Simulation summary

1. β-Cd(OH)<sub>2</sub>: HSE06 calculated least direct gap 3.84 eV
2. Rb<sub>3</sub>HgF<sub>5</sub> (C2/c): r²SCAN+rVV10 volume 19 Å³ per atom
3. Mn4Te3S (Cmcm): r²SCAN+rVV10 density 5.92 g/cm³, cohesive energy 3.70 eV/atom
4. Hf<sub>2</sub>Ni<sub>2</sub>H (Amm2): r²SCAN net moment 0.0 μB per atom